Compound, Space group, System, Functional, Remark, Result
bare Cu(100), -, "surface Cu atom (bonded to 8 Cu, and to Zr of the adsorbate; 0.3 Å below the adsorbate-free surface's top heavy atom) beside intact adsorbed ZrCl4, coverage 0.99 per nm²", r2SCAN on r2SCAN+rVV10 geometries, -, "Bader charge of Cu (ground state) -0.40 e; Bader charge of Cu (with the core hole, counting its charge) 0.04 e"
CuAl₂, I4/mcm, "randomly distributed substitutional Sb on Al sites, 2.9 defects per 100 lattice sites, i.e. 4% of the Al sublattice", r2SCAN on PBEsol geometries, -, density of states at the Fermi level 0.31 states/(eV atom)
wurtzite AlN, P63mc, "O on N's site next to Zr on Al's site, in its lowest form at each charge", r2SCAN meta-GGA, the spin is unsure; not checked against measurements, transition level above valence band (+1/0) 3.78 eV; pressure coefficient of the transition level's height above the valence band (+1/0) 6 meV/GPa; pressure coefficient of the transition level's depth below the conduction band (+1/0) 36 meV/GPa
a shorted capacitor of wurtzite Al0.67Sc0.33N (0001) between Al(111) electrodes, -, "8 cation planes thick, ordered alloy with zigzag chains of the rarer cation, fcc Al strained to fit the film, abrupt single-domain model, polarized from bottom to top, with one N vacancy in the layer of cation plane 7 from the bottom, one per 55 Å², neutral cell", PBEsol with a finer k-mesh on r2SCAN+rVV10 geometries, not checked against measurements; an electrode reconstructed, "vacancy formation energy (relative to N2 at 0 K, uncorrected) 4.26 eV"
monoclinic ZrO₂, P2₁/c, "defect pair of a substitutional Ga impurity at the Zr site and F at an interstitial site (Ga_{Zr}–Fᵢ), charge -1, spin 1/2, about C1 symmetry, nucleus: O with 3 Zr at 2.05 to 2.11 Å, 4.59 Å from the atom with the most spin", r2SCAN on HSE06 geometries, this charge is never the stable one; in a test radical the isotropic part was over 25% off the all-electron value, isotropic ¹⁷O hyperfine coupling a -5.96 MHz; axial ¹⁷O hyperfine coupling b (A∥ = a + 2b) -3.78 MHz
stack of two WSSe monolayers with opposing dipoles (S-W-Se/Se-W-S) in the AbA BcB arrangement, -, "layers pressed together at 1 GPa, registry given from bottom to top, anions as capital letters", rev-vdW-DF2, not checked against measurements, valence band maximum relative to the vacuum above -5.864 eV; conduction band minimum relative to the vacuum above -4.484 eV
reaction SiH3CH3* → CH3* + SiH3* on Si-terminated CoSi2(111) precovered with 4.0 (Cp) per nm², -, slab area 1.49 × 10⁻¹⁴ cm² per cell, RPBE//rev-vdW-DF2, "the layer has a lower arrangement that the search missed; the barrier may be too high, as the path starts above the reactants' lowest state; a structure isn't fully relaxed; the barrier may be too low, as DFT didn't follow the whole path", energy of the transition state relative to the gas-phase reactant 3.29 eV
clean Mo(110) surface, -, "band of the symmetric Mo-C stretch of CH bonded to two C and two Mo (mixed with the skeletal bend at CH bonded to two C and two Mo; Mo-C stretch of CH bonded to two C and Mo; one mode per cell) at the reacting site before the step C5H5* + H* → CpH (earlier: CpH dissociates at a bond to H), computational cell 1.1 nm² in area", DFT (PBEsol), not checked against measurements, "infrared intensity (per cell, field normal to the surface) 0.2 km/mol"
amorphous HfO2 with 6.7 OH per nm², -, "band of the antisymmetric Hf-O stretch of O bonded to two Hf (one mode per cell) at the reacting site before the step O-HfCl3* + H2O → O-HfCl2(OH)* + HCl (earlier: HfCl4 binds at O-H and loses Cl as HCl), 1.2 nm² cell", r2SCAN+rVV10, "such values missed their lab check in r2SCAN+rVV10; one small patch, and a learned potential made the glass", harmonic wavenumber 805 cm-1; harmonic wavenumber with D in place of H 808 cm-1
amorphous SiO2 with 2.1 OSiMe3 and 2.1 OH per nm², -, "C atom (in C2H4O; bonded to H, O and C, and to C of the surface) of reacted MeCHO (turned into C3H7O (with CH3 from the slab, on Si)), coverage 0.69 per nm²", r2SCAN+rVV10, "one small patch, and a learned potential made the glass; the surface is metastable, as it has a lower form; other products may be lower", bond length C-H 1.10 Å; bond length C-O 1.44 Å; bond length C-C 1.52 Å; bond length C-C (to the surface) 1.52 Å; height above the adsorbate-free surface's top heavy atom 0.5 Å
α-Al₂O₃, -, "defect pair of a substitutional C impurity at the Al site and a substitutional Zn impurity at the Al site (C_{Al}–Zn_{Al}), charge -1, spin 1/2, about C1 symmetry, nucleus: O with 1 C at 1.40 Å and 3 Al at 1.97 to 2.12 Å, 1.4 Å from the atom with the most spin", HSE06 hybrid DFT, -, principal ¹⁷O hyperfine value (smallest in size) -2.54 MHz; principal ¹⁷O hyperfine value (middle in size) -5.32 MHz; principal ¹⁷O hyperfine value (largest in size) -41.2 MHz; core-polarization part of the isotropic ¹⁷O hyperfine coupling 7.22 MHz
H₂O₂(ads) on CO-precovered Ir(111) with a CO areal density of 7.8 × 10^14 cm⁻², -, slab area 1.03 × 10⁻¹⁴ cm² per cell, RPBE//rev-vdW-DF2, the same calculation in rev-vdW-DF2 missed its lab check on clean surfaces; it binds differently on the clean surface, change in adsorption energy from the clean surface (positive if weaker) 0.58 eV
gas-phase ligand-exchange reaction ReCl₅ + Zn(C₂H₅)₂ → Re(C₂H₅)Cl₄ + Zn(C₂H₅)Cl, -, -, PW6B95-D3(BJ)//ωB97X-D3(BJ) (ωB97X-V for some structures), not checked against measurements; strong spin-orbit coupling is left out, reaction enthalpy at 298 K -117.8 kJ/mol
a-In-Zn-O (cation ratio In:Zn = 1:2), -, "O atom (bonded to 4 Zn; 3.44 Å from the defect) at an O vacancy (charge +2; the missing O was bonded to 1 In and 3 Zn; nearest metals Zn at 2.1 Å, Zn at 2.3 Å, In at 2.6 Å, Zn at 2.9 Å and Zn at 2.9 Å)", HSE06 on r2SCAN geometries, such values missed their lab check; a learned potential made the glass, quadrupole coupling C_Q of ¹⁷O -2.01 MHz
"aqueous cleavage of the Zn-O bond of Zn(OH)(H2O)2-OZn(OH)(H2O)2 (a cluster model of an oxide of In, Ga, Zn or Sn, such as IGZO or ITO) by acid hydrolysis with H3O⁺", -, "1 M etchant, +3 explicit H2O, hydrolytic cleavage", r2SCAN-D4/SMD//B3LYP-D4, "this method missed its lab check; the change with temperature is unreliable; the metal has fewer neighbors than in many solids, so may react far more easily than its film; the metal may hold too few waters; ωB97M-V's barriers on metals are below measured ones; forms with a further bridge, which can be much lower, were left out", "log10 of the Eyring rate per bond in s⁻¹ (80 °C, 1 mol/L of etchant) 7.9; log10 of the Eyring rate per bond in s⁻¹ (160 °C, 1 mol/L of etchant) 8.8"
bulk solid LaCl₃, P63/m, etch reaction LaCl3(s) + 3 Hdmae(g) → La(dmae)3(g) + 3 HCl(g) (dmae = 2-dimethylaminoethoxide), rev-vdW-DF2//r2SCAN+rVV10, only r2SCAN+rVV10 has a lab check's verdict, overall reaction energy per atom removed 3.46 eV
a-In-Zn-O (cation ratio In:Zn = 2:1), -, "O atom (bonded to 3 In; 2.01 Å from the defect) at interstitial H (charge -1; as a hydroxyl; nearest metals Zn at 2.5 Å, Zn at 2.7 Å, In at 2.7 Å, In at 3.0 Å and In at 3.0 Å)", LAK on r2SCAN geometries, "such values missed their lab check; a learned potential made the glass; the structure isn't a minimum in HSE06; it may ionize in a larger cell; metals trap two of the electrons, and in HSE06 such forms are almost never as stable as charge +1; includes a lasting rearrangement of the glass", quadrupole coupling C_Q of ¹⁷O 3.41 MHz
hexagonal La₂O₃, P3̄m1, "substitutional B impurity at the La site (B_{La}), dopant-favourable growth limit, (Δμ_B, Δμ_La) = (-0.4, -1.98) eV with respect to the elements", r2SCAN with HSE06 band edges, an unsure finite-size correction; not checked against measurements, formation energy with Fermi level at valence band top (charge -4) 21.83 eV
amorphous phase of In-Ga-Zn-O with 10:1:1 cation stoichiometry, -, "O atom (neighbours In at 2.05 Å (which has 5 O), In at 2.09 Å (5 O), In at 2.18 Å (5 O); 2.56 Å from the defect) at an O vacancy holding one H (charge +1; as H on metal; the missing O was bonded to 3 In and 1 Ga; nearest metals Ga at 1.8 Å, In at 2.2 Å, In at 2.5 Å, In at 2.8 Å and In at 3.6 Å)", r2SCAN meta-GGA, such values missed their lab check; a learned potential made the glass; the structure isn't a minimum in HSE06, quadrupole coupling C_Q of ¹⁷O 5.65 MHz; field-gradient asymmetry η 0.81
α-quartz GeO₂, -, "defect pair of a substitutional N impurity at the O site and a substitutional Y impurity at the Ge site (N_{O}–Y_{Ge}), ground-state configuration in each charge state", HSE06 hybrid DFT, the pair may not be bound; not checked against measurements, "lowest principal value of the elastic dipole (positive if it expands the crystal) (charge -2, Fermi level at the valence band top) -2.5 eV; middle principal value of the elastic dipole (positive if it expands the crystal) (charge -2, Fermi level at the valence band top) 4.9 eV; highest principal value of the elastic dipole (positive if it expands the crystal) (charge -2, Fermi level at the valence band top) 7.5 eV"
rutile SnO₂, -, "Ag at an interstitial site (Agᵢ), ground-state configuration along the migration path", r2SCAN meta-GGA, not checked against measurements, "relaxation volume (charge +1, Fermi level at the valence band top) 13.2 Å³; relaxation volume (charge +1, Fermi level at the conduction band bottom) 21.8 Å³"
the reaction Ru(chd)(CO)3* + O* → Ru(CO)3* + cyclo[CH(O)CH2CH2CHCHCH]* on Ru(10-11), -, "chd: 1,3-cyclohexadiene", optB88-vdW//rev-vdW-DF2, "the same calculation in rev-vdW-DF2 missed its lab check; only an estimate, as no saddle converged", activation barrier from the separately adsorbed reactants 2.03 eV
reaction Ni(CH2CHCH2)(Cp)* + H* → Ni(CH2CHCH2)* + CpH* on Al-terminated NiAl(100), -, -, r2SCAN+rVV10//rev-vdW-DF2, "the same calculation in rev-vdW-DF2 missed its lab check; only an estimate, as no saddle converged", activation barrier from the separately adsorbed reactants 0.97 eV
gaseous SiF3, -, name: silicon trifluoride, binary-encounter-Bethe (BEB) theory on G0W0 levels//ωB97X-D3(BJ), this method missed its lab check, peak total electron-impact ionization cross section 5.81 Å²